First-principles data

magnesium hafnate in R3̄ by PET-OMat-S (machine-learned potential) → GH 74.09 GPa, E_VRH 189.8 GPa, C11 283.1 GPa, C12 127.7 GPa, C13 72.62 GPa, C33 213.8 GPa